Computed values

LiCuC2 (P4/mmm) by SevenNet-l3i5 (machine-learned potential) => Voigt–Reuss–Hill shear modulus 24.98 GPa, modulus of elasticity (Hill average) 65.45 GPa, elastic stiffness c11 70.54 GPa, elastic stiffness c12 26.32 GPa, elastic stiffness c13 -8.68 GPa, elastic stiffness c33 490.3 GPa
Sr4Te3 (R-3m), +2% uniaxial strain along [11-20], other dimensions held by PBEsol => lowest zone-center optical phonon frequency (negative if imaginary) 37.08 1/cm
BeCd2Zn2Te5 (Imm2) by r²SCAN => average volume per atom 29.8 A^3/atom
InAl2GaBAs5 (Cm), +3% biaxial strain in the (001) plane by MACE-MPA-0 (machine-learned potential) => average volume per atom 23.2 A^3/atom
ZrRuSn (P-62m), on the lattice of ZrRuAl by WC => net magnetic moment μ 0.00 μB per atom
BaCu2SiS4 (I-42m) by rSCAN => computed direct band gap 1.632 eV
Cu6SnTeSe4S4 (Imm2) by PET-MAD-S 1.6 (machine-learned potential) (remark: without LO-TO splitting) => top zone-centre optical mode 364 1/cm
CaZr2Ni2 (I4/mmm) by HISS => elastic stiffness c33 93.32 GPa, elastic stiffness c44 35.48 GPa, Poisson's ratio νH in the Hill approximation 0.312, aggregate compressional wave velocity VP 5.034 km s⁻¹, isotropic aggregate VS 2.629 km s⁻¹, Debye temperature derived from elastic moduli 321.9 K
Hf2Zr4Ga3O3 (P1) by HSE06 => average volume per atom 15.7 A^3/atom
BaYZn (P4/mmm) by PET-MAD-S 1.6 (machine-learned potential) => lowest zone-center optical phonon frequency (negative if imaginary) 37.58 1/cm
sodium orthotantalate (C2/m) by r2SCAN+D3(BJ)-ATM => average volume per atom 11.6 A^3/atom
SrPbTi2SnO8 (Cm) by PBEsol => static dielectric constant ε0 37.6
Cd2Ag3 (Immm), -4.5% uniaxial strain along [001], other dimensions held by AM05 => mean density of states in a window of roughly ±0.2 eV centred on EF 0.275 states/eV per atom, energy difference ΔE with respect to the unstrained lattice 20.72 meV atom⁻¹, stress along the uniaxial loading direction (positive for tension) -8.425 GPa
TiNbCu2Si4 (P4mm) by PBEsol => bulk modulus 162 GPa
Fe3Si (Fm-3m), -1.6% uniaxial strain along [001] by PBEsol (remark: without LO-TO splitting) => top zone-centre optical mode 354 1/cm
LaPdGa (C2/m) by PBEsol => mean density of states in a window of roughly ±0.2 eV centred on EF 0.659 states/eV per atom, Voigt–Reuss–Hill shear modulus 23.33 GPa, modulus of elasticity (Hill average) 64.15 GPa, directionally averaged bare plasma frequency 3.798 eV, ρ0λ averaged over transport directions 15.56 10⁻¹⁶ Ω m², Poisson's ratio νH in the Hill approximation 0.375
Sb2SO6 (C2/c), -1.5% biaxial strain in the (010) plane by r²SCAN (remark: without LO-TO splitting) => top zone-centre optical mode 1177 1/cm
YAg2Al (Fm-3m) by r²SCAN => electron-phonon coupling strength λ 0.544, electron mean free path at 300 K 6.221 nm
CaScNi2Ga2 (P-3m1) by PBEsol => lowest zone-center optical phonon frequency (negative if imaginary) 95.45 1/cm
Ta2PtPd (Cmmm) by optB88-vdW => mean density of states in a window of roughly ±0.2 eV centred on EF 0.688 states/eV per atom, avg. Fermi velocity vF 5.188 10⁵ m/s, Voigt–Reuss–Hill shear modulus 94.82 GPa, modulus of elasticity (Hill average) 250.1 GPa, Poisson's ratio νH in the Hill approximation 0.319, aggregate compressional wave velocity VP 4.603 km s⁻¹
Li3Au3HF5 (Cm) by SevenNet-l3i5+D3(BJ) (machine-learned potential) => Debye temperature derived from elastic moduli 219.3 K
LaTaN2Te (P4mm) by HSE06 => computed direct band gap 1.325 eV
MgRuSn (Pmmm) by HISS => bulk modulus 109 GPa
Ag5In (P-62m) by SG4 => average volume per atom 17.3 A^3/atom